First-principles data

KHI2 in I4/mcm by GGA-PBEsol -> elastic constant C13 5.91 GPa, elastic constant C33 13.20 GPa, elastic constant C44 3.94 GPa, Poisson's ratio (Hill average) 0.277, longitudinal speed of sound in a polycrystal 2.272 km/s, transverse speed of sound in a polycrystal 1.261 km/s
AlB2GaN4 in #156 by GGA-PBEsol -> elastic constant C13 99.35 GPa, elastic constant C33 698.4 GPa, elastic constant C44 111.0 GPa, Poisson's ratio (Hill average) 0.264, Vickers hardness (empirical estimate) 21.33 GPa
Ti3Co2Cu in P-3m1 by GGA-PBEsol -> elastic constant C13 133.7 GPa, elastic constant C33 253.6 GPa, elastic constant C44 42.54 GPa, largest spin moment on one atom 0.517 μB, Poisson's ratio (Hill average) 0.376, longitudinal speed of sound in a polycrystal 5.868 km/s
CdCoOS in P4/nmm by GGA-PBEsol -> elastic constant C13 52.69 GPa, elastic constant C33 76.91 GPa, elastic constant C44 0.64 GPa, largest spin moment on one atom 0.687 μB, Poisson's ratio (Hill average) 0.414
Mg5P4Sr in #164 by GGA-PBEsol -> elastic constant C13 31.28 GPa, elastic constant C33 102.0 GPa, elastic constant C44 38.05 GPa, Poisson's ratio (Hill average) 0.261, longitudinal speed of sound in a polycrystal 6.340 km/s, transverse speed of sound in a polycrystal 3.604 km/s
MgCd3Zn2S6 in P31m by GGA-PBEsol -> elastic constant C13 45.80 GPa, elastic constant C33 111.9 GPa, elastic constant C44 18.49 GPa, Poisson's ratio (Hill average) 0.353, longitudinal speed of sound in a polycrystal 4.688 km/s, transverse speed of sound in a polycrystal 2.235 km/s
AlCaGaIr in #160 by GGA-PBEsol -> elastic constant C13 29.68 GPa, elastic constant C33 92.18 GPa, elastic constant C44 25.58 GPa, Poisson's ratio (Hill average) 0.282, longitudinal speed of sound in a polycrystal 4.360 km/s, transverse speed of sound in a polycrystal 2.401 km/s
As4Mg2SiSn in #82 by GGA-PBEsol -> elastic constant C13 47.07 GPa, elastic constant C33 68.49 GPa, elastic constant C44 34.70 GPa, Poisson's ratio (Hill average) 0.312, longitudinal speed of sound in a polycrystal 4.671 km/s, transverse speed of sound in a polycrystal 2.440 km/s
CaPS3 in #148 by rVV10 -> elastic constant C13 10.13 GPa, elastic constant C33 29.93 GPa, elastic constant C44 8.92 GPa, Poisson's ratio (Hill average) 0.263
Ru2SiW in #123 by GGA-PBEsol -> elastic constant C13 240.5 GPa, elastic constant C33 447.4 GPa, elastic constant C44 164.0 GPa, Poisson's ratio (Hill average) 0.290, longitudinal speed of sound in a polycrystal 6.327 km/s, transverse speed of sound in a polycrystal 3.442 km/s
ordered LiBr0.5I0.5 in #122 by DFT-LDA -> elastic constant C13 17.80 GPa, elastic constant C33 24.47 GPa, elastic constant C44 7.43 GPa, Poisson's ratio (Hill average) 0.381, longitudinal speed of sound in a polycrystal 2.797 km/s, transverse speed of sound in a polycrystal 1.225 km/s
Zn2GaPN4 in I-4 by GGA-PBEsol -> elastic constant C13 156.5 GPa, elastic constant C33 276.5 GPa, elastic constant C44 147.2 GPa, Poisson's ratio (Hill average) 0.273, longitudinal speed of sound in a polycrystal 7.694 km/s, transverse speed of sound in a polycrystal 4.300 km/s
KAcSeTe in R3m by GGA-PBEsol -> elastic constant C13 17.27 GPa, elastic constant C33 36.68 GPa, elastic constant C44 16.72 GPa, Poisson's ratio (Hill average) 0.255, longitudinal speed of sound in a polycrystal 3.041 km/s, transverse speed of sound in a polycrystal 1.744 km/s
ordered Sr0.5Ca0.5Te2 in #125 by vdW-DF2 -> elastic constant C13 13.61 GPa, elastic constant C33 51.90 GPa, elastic constant C44 14.77 GPa, Poisson's ratio (Hill average) 0.280
CuPt2W in #123 by GGA-PBEsol -> elastic constant C13 206.0 GPa, elastic constant C33 335.7 GPa, elastic constant C44 146.5 GPa, Poisson's ratio (Hill average) 0.298, longitudinal speed of sound in a polycrystal 4.747 km/s, transverse speed of sound in a polycrystal 2.544 km/s
Co4PdPt3 in #123 by GGA-PBEsol -> elastic constant C13 178.1 GPa, elastic constant C33 335.6 GPa, elastic constant C44 148.8 GPa, largest spin moment on one atom 1.886 μB, Poisson's ratio (Hill average) 0.285